At the HSE06+D3(BJ) level, a neutral At-on-Cd antisite (AtCd) (site 1 of 2) in CdAt₂ in R3̄m (24-atom simulation cell) shows a computed maximum gap around the Fermi energy of 0.327 eV and a computed electronic gap between occupied and empty levels of 0.000 eV.
According to HSE06, C substituting for O (site 1 of 4) in CaGa4O7 in C2/c (1 in 14) has a computed maximum gap around the Fermi energy of 2.353 eV, a computed electronic gap between occupied and empty levels of 2.353 eV, a total magnetic moment per cell of 2 μB and a maximum local spin moment of 1.076 μB.
According to B3LYP, a neutral Te monovacancy (VTe) (8-fold site) in CsMnTe₂ in P1̄ (32-atom simulation cell) (remark: doubtful: the moment doesn't fit the electron count, so bands are partly filled on this k-mesh) has a computed maximum gap around the Fermi energy of 0.392 eV, a computed electronic gap between occupied and empty levels of 0.000 eV, a total magnetic moment per cell of 1 μB and a maximum local spin moment of 4.287 μB.
At the LDA level, Se incorporated on the O sublattice (SeO) in SrCu₂O₄ in I4₁/a (1 out of 16) shows a computed maximum gap around the Fermi energy of 0.311 eV and a computed electronic gap between occupied and empty levels of 0.311 eV.
At the HSE06 level, Ga incorporated on the Cd sublattice (GaCd) in ordered Mg₀.₅Cd₀.₅SiP₂ in I4̄ (1 out of 4) shows a computed maximum gap around the Fermi energy of 1.729 eV and a computed electronic gap between occupied and empty levels of 0.000 eV.
At the HSE06 level, La substituting for Nb in InNbO4 in P2/c (1 in 4) shows a computed maximum gap around the Fermi energy of 3.352 eV, a computed electronic gap between occupied and empty levels of 0.000 eV, a total magnetic moment per cell of 2 μB and a maximum local spin moment of 0.458 μB.
According to HSE06, a neutral O vacancy (next to 2 Si) in GeSiN2O in Pmm2 (40-atom cell) has a computed maximum gap around the Fermi energy of 4.843 eV and a computed electronic gap between occupied and empty levels of 4.843 eV.
According to HSE12s, In₄Al₃As₄Sb₃ in Imm2 has a computed maximum gap around the Fermi energy of 0.772 eV and a computed electronic gap between occupied and empty levels of 0.772 eV.
At the BLYP level, Ni incorporated on the Au sublattice (NiAu) in RbKAuSb in Amm2 (1 out of 8) (remark: doubtful) shows a computed maximum gap around the Fermi energy of 0.594 eV.
According to M11, Sr₂YAsO₆ in R3̄ has a computed maximum gap around the Fermi energy of 11.60 eV and a computed electronic gap between occupied and empty levels of 11.60 eV.
According to TASK, LiCa₂TcH₆ in Fm3̄m has a computed maximum gap around the Fermi energy of 2.884 eV and a computed electronic gap between occupied and empty levels of 2.884 eV.
According to HSE06, As incorporated on the W sublattice (AsW) in NiWO₄ (nickel tungstate) in P2/c (12.5% As doping) (remark: not the ground state) has a computed maximum gap around the Fermi energy of 2.639 eV, a computed electronic gap between occupied and empty levels of 0.377 eV, a total magnetic moment per cell of 15 μB and a maximum local spin moment of 1.739 μB. As measured, undoped NiWO4 (wolframite, P2/c) has a band gap of 2.97 eV.